DFT results

* Li3Pt6Al (Cmmm): a learned potential energy of the lowest competing structure found in a search relative to this crystal (both relaxed with a machine-learning potential, not DFT) -5 meV atom⁻¹